Simulation summary

Sc2Zr2GeS8 (space group C2/m)
functional: r2SCAN
volume: 22.8 Å³ per atom

TiTaAl2 (space group P4/mmm)
functional: r2SCAN
mean energy of a set of vacancies: 1.96 eV